crystal & space group & case & theory & magnetic moment of Mo at the transition state [μ_B] \\
\hline
Cu & Fm-3m, cubic & vacancy-mediated migration of molybdenum, substituting for Cu, as a complex with a vacant Cu site & PBEsol on r2SCAN geometries & 0.0 \\